DFT results

compound & symmetry & case & functional & remark & result \\
\hline
monoclinic ZrO2 & P21/c & Ba on Zr's site, net spin 1 μB at charge -1 and 0 μB at charge -2 & DD-r²SCAN & one charge is never the lowest (negative U); the host also self-traps holes; such barriers missed their lab check, and real ones can be far lower & Marcus capture barrier (hole capture at charge -2) 0.03 eV \\
atomic Cl adsorbed on Si-terminated NiSi2(111) precovered with 9.5 Cl per nm² & - & 1.15 nm² cell & optB88-vdW//rev-vdW-DF2 & the same calculation in rev-vdW-DF2 missed its lab check on clean surfaces; the surface itself rearranges & adsorption energy (negative if bound) -2.51 eV; change in adsorption energy from the clean surface (positive if weaker) 1.05 eV \\
amorphous Ga-Zn oxide (Ga:Zn = 2:1) & - & H atom (neighbours Ga at 1.59 Å (which has 3 O), Zn at 1.92 Å (3 O); nearest O at 2.46 and 2.69 Å) at an O vacancy holding one H (charge +1; as H on metal; the missing O was bonded to 2 Ga and 1 Zn; nearest metals Ga at 1.9 Å, Zn at 2.0 Å, Ga at 2.5 Å, Ga at 2.5 Å and Zn at 3.5 Å) & HSE06 on r²SCAN geometries & such values missed their lab check, which had only other elements; a learned potential made the glass; includes a lasting rearrangement of the glass & quadrupole coupling C_Q of ²H 0.072 MHz; field-gradient asymmetry η 0.24 \\
bare Ru(0001) & - & N atom (bonded to 2 C and Hf) of intact adsorbed Hf(NEt2)4, coverage 0.63 per nm² & r²SCAN on r²SCAN+rVV10 geometries & the hole is probably overscreened in this small cell; a charge-transfer final state, so the main line may lie higher & Bader charge of N (with the core hole, counting its charge) -1.19 e; adsorbate's gain of Bader electrons with the core hole (which overstates the charge transfer) 0.67 \\
InP & F-43m & S on P's site at the In core of the perfect 60° dislocation, Burgers vector 1/2⟨110⟩, line along ⟨110⟩, glide plane (111), core structure: glide set, with a 5/7 ring and a single period, one defect per 16.7 Å of line & HSE06 on r²SCAN geometries & not checked against measurements & most stable charge state (at the core, Fermi level at mid-gap) 1 e; most stable charge state (in the bulk, Fermi level at mid-gap) 1 e \\
MgAl$_2$O$_4$ spinel & Fd$\bar{3}$m & Re on the Al site & r²SCAN with HSE06 band edges & - & zero phonon line (hole capture at charge 0) 4.64 eV; relaxation energy (hole capture at charge 0) 1.17 eV; mean phonon energy (hole capture at charge 0) 82 meV; lower bound on the Huang Rhys factor (hole capture at charge 0) 14.3; classical barrier to nonradiative capture (hole capture at charge 0) 2.58 eV; emission width at 300 K (hole capture at charge 0) 0.76 eV \\
a 4-atom Fe cluster on monolayer h-BN & - & unreacted with the surface & r²SCAN+rVV10 & this method missed its lab check; the flat form isn't level & energy of the heaped or upright form less the flat-lying form -0.65 eV \\
Cu$_2$O & Pn$\bar{3}$m & Zn on the Cu site complexed with N on the O site, charge 0, C3v symmetry, local vibrational mode: the highest of 2, mainly a stretch of Zn-N & r²SCAN & its lab check passed, but had no case like this & harmonic wavenumber 706 cm-1; harmonic wavenumber (¹⁵N in place of ¹⁴N at the defect's N) 691 cm-1 \\
amorphous Ga-Zn oxide (Ga:Zn = 1:5) & - & Zn atom (bonded to 4 O at 1.97 to 2.02 Å), defect-free, quenched sample 7 & r²SCAN & such values missed their lab check; a learned potential made the glass & quadrupole coupling C_Q of ⁶⁷Zn 19.4 MHz; field-gradient asymmetry η 0.28 \\
an antiparallel bilayer of CdI2-type ZnI2 sliding from AbC AcB to AbC BaC stacking & - & sites lettered from the bottom, anions in capitals & r²SCAN+rVV10 & not checked against measurements; rough, as the fitted sliding curve is poor & energy of a shear domain wall (Frenkel-Kontorova model) 0.379 eV/nm; energy of a tensile domain wall (Frenkel-Kontorova model) 0.719 eV/nm; width of a tensile domain wall (Frenkel-Kontorova model) 5.57 nm \\
amorphous In-Zn oxide (In:Zn = 1:3) & - & Zn atom (bonded to 4 O at 1.98 to 2.04 Å), defect-free, quenched sample 6 & r²SCAN & such values missed their lab check; a learned potential made the glass & quadrupole coupling C_Q of ⁶⁷Zn 17.5 MHz; field-gradient asymmetry η 0.49 \\
CuAl2 & I4/mcm & C16 structure, in tension along [110], other stresses relaxed & r²SCAN & the structure may change to another form before the highest stress; past the first instability in r2SCAN & shortest Al-Al distance (among the unstrained crystal's neighbours, at the highest stress) 2.65 Å; longest Al-Al distance (among the unstrained crystal's neighbours, at the highest stress) 3.36 Å; shortest Cu-Al distance (among the unstrained crystal's neighbours, at the highest stress) 2.55 Å; longest Cu-Al distance (among the unstrained crystal's neighbours, at the highest stress) 2.96 Å; shortest Cu-Cu distance (among the unstrained crystal's neighbours, at the highest stress) 2.38 Å; longest Cu-Cu distance (among the unstrained crystal's neighbours, at the highest stress) 2.38 Å \\
bare (0001) surface of β-Si$_3$N$_4$ & - & band of the rock of CH3 bonded to N (mixed with the rock of CH3 bonded to C; the 3rd highest in wavenumber of 3 such; 2 modes per cell) at the reacting site after the step Hf(NEtMe)4 → Hf(NEtMe)3* + NEtMe*, slab model with a cell area of 1.5 nm² & GGA-PBEsol & not checked against measurements; the product may have lower forms & infrared intensity (per cell, field normal to the surface) 0.2 km/mol \\
rutile GeO$_2$ & - & Al on the Ge site complexed with Al on the Ge site, most stable configuration of each charge state & HSE & the pair may not be bound; the supercell may bias an open shell's anisotropy; not checked against measurements & transition level above the valence band top at a hydrostatic volume change of -1.5% (-1/-2) 0.878 eV; transition level above the valence band top at a hydrostatic volume change of +1.5% (-1/-2) 0.844 eV; transition level above the valence band top at -2% biaxial strain in the (001) plane (-1/-2) 0.917 eV; transition level above the valence band top at +2% biaxial strain in the (001) plane (-1/-2) 0.810 eV; transition level above the valence band top at -1% strain under uniaxial stress along [100] (-1/-2) 0.876 eV; transition level above the valence band top at +1% strain under uniaxial stress along [100] (-1/-2) 0.860 eV \\
w-AlN & - & Y on the Al site, charge +1, spin 1/2, about Cs symmetry, nucleus: Y with 5 N at 2.14 to 2.84 Å, part of the defect, 2.21 Å from the atom with the most spin & PBEsol on HSE06 geometries & - & net spin on the atom (in its Voronoi cell) 0.046 electrons \\
amorphous mixed oxide of indium, gallium and zinc in the atomic proportions 3:1:1 & - & Ga atom (bonded to 4 O; 3.92 Å from the defect) at an O vacancy (charge +2; the missing O was bonded to 4 In; nearest metals In at 2.2 Å, In at 2.5 Å, In at 2.6 Å, In at 2.7 Å and In at 3.1 Å) & HSE06 on r²SCAN geometries & such values missed their lab check; a learned potential made the glass & quadrupole coupling C_Q of ⁷¹Ga -12.7 MHz \\
amorphous HfO$_2$ surface carrying 6.7 × 10¹⁴ OH/cm² & - & band of the bend of OH bonded to two Hf (the 4th highest in wavenumber of 4 such; one mode per cell) at the reacting site before the step O-H* + HfCl4 → O-HfCl3* + HCl, slab model with a cell area of 1.2 nm² & rev-vdW-DF2 & not checked against measurements; one small patch, and a learned potential made the glass; less sure, as it couples to atoms that were held & infrared intensity (per cell, field normal to the surface) 24 km/mol \\
a single Fe adatom at a B step (with a triangular microfacet) of Au(111) & - & - & transition-state theory on r²SCAN+rVV10 & this method missed its lab check on barriers; only a scale, as the barrier is under 3 kT & rate per path of hopping on the terrace (25 °C) 3.3e+11 s⁻¹; rate per path of hopping on the terrace (100 °C) 5e+11 s⁻¹; rate per path of hopping on the terrace (250 °C) 8.2e+11 s⁻¹; rate per path of hopping on the terrace (400 °C) 1.1e+12 s⁻¹ \\
Mg_4 cluster on the clean Ta-terminated θ-TaN(0001) surface & - & lowest-energy structure found, unreacted with the surface & RPBE & the same calculation in r2SCAN+rVV10 missed its lab check & binding energy per atom against isolated adatoms (positive if bound) -0.08 eV; energy to detach one atom as an isolated adatom -0.15 eV; energy per atom relative to the bulk metal -0.52 eV; binding energy per atom against free atoms (positive if bound) 1.85 eV; energy to split into adsorbed clusters of 2 and 2 atoms -0.08 eV \\
NbAl$_3$ & I4/mmm & D0₂₂ type, tensile loading along [001] superimposed on 8 GPa hydrostatic pressure held fixed, remaining stresses relaxed, stress and strain referred to the pressurized reference state & r²SCAN & - & volume change (at 1% tensile strain) 0.7 %; volume change (at 2.5% tensile strain) 1.8 %; volume change (at 5% tensile strain) 3.6 %; volume change (at 7.5% tensile strain) 5.6 %; volume change (at 10% tensile strain) 7.6 %; volume change (at 12.5% tensile strain) 9.6 % \\
ZnO:Li (layered hexagonal, planarity enforced, Li = 4.17% of cations, compensating V_O = 2.08% of O sites) & - & fully relaxed, single Zn$_{46}$Li$_2$O$_{47}$ SQS & LDA & not checked against measurements & energy relative to the wurtzite phase 102.1 meV per formula unit \\
alpha-Al$_2$O$_3$ & R$\bar{3}$c & H interstitial complexed with Hf on the Al site, most stable configuration of each charge state & r²SCAN & the pair may not be bound; not checked against measurements & relaxation volume (charge +2, Fermi level at the valence band top) 16.6 Å³; relaxation volume (charge +2, Fermi level at the conduction band bottom) 32.5 Å³; slope of the formation energy with tensile biaxial strain in the (001) plane (charge +2, Fermi level at the valence band top) -145 meV/%; slope of the formation energy with tensile strain under uniaxial stress along [100] (charge +2, Fermi level at the valence band top, minimum over orientations) -77 meV/%; slope of the formation energy with tensile strain under uniaxial stress along [100] (charge +2, Fermi level at the valence band top, maximum over orientations) -8 meV/% \\
the gas-phase reaction Mo(MeCp)(CO)2(NO) + Si(NH2)4 → Mo(NHSi(NH2)3)(CO)2(NO) + MeCpH & - & second reactant: a molecular model of an amino group; surface modeled: silicon nitride; MeCpH: 1-methylcyclopentadiene & PW6B95-D3(BJ)//ωB97X-D3(BJ) & not checked against measurements; the new group bends back onto the metal, which a surface may not allow & reaction enthalpy at 298 K 103.3 kJ/mol \\
intermediate in the gas-phase formation of W(CH$_3$)$_4$F$_2$ and Al(CH$_3$)$_2$F from W(CH$_3$)$_3$F$_3$ and Al(CH$_3$)$_3$ via ligand exchange & - & spin singlet, original and newly formed bonds coexisting & ωB97X-D3(BJ) & - & Al-F distance (bond that the reaction forms) 1.76 Å; Al-F Mayer bond order (bond that the reaction forms) 0.66 \\